Calculated properties

r2SCAN shifted to the HSE06 gap gives Na3PuO4(O2) (space group P21/c) a theoretical energy difference ΔE (absorption onset minus band gap) of 0.16 eV, a threshold energy for direct absorption of 10 per micrometer of 2.94 eV, a coefficient of direct absorption for 589 nm light of 0.00 per μm and a theoretical maximum power conversion efficiency of a 0.5 μm thick solar cell from direct absorption of 8.9 %.